First-principles data

Calculations on Na2HgCl2Br2 (C2) with PET-OMAD-S+D3(BJ) (machine-learned potential) yield an enthalpy of formation of -1.30 eV atom⁻¹.
With r²SCAN, we obtain for K3HfZr2Te6 (No. 8) an enthalpy of formation of -1.12 eV atom⁻¹.